Calculated properties

## a 4-atom Ta cluster on β-Si3N4(10-10) with 4.5 NH2 and 4.5 NH per nm², lowest flat-lying form
r²SCAN+rVV10 results
remark: may include a change of the surface itself; the flat form isn't level
shortest intracluster Ta–Ta distance: 2.43 Å
d_min to surface H: 2.16 Å
net Bader charge of the cluster: 0.40 e
μ_spin(cluster), Hirshfeld: 0.1 μB
cluster/support interaction energy with the isolated cluster kept at its adsorbed geometry (positive for attraction): 3.91 eV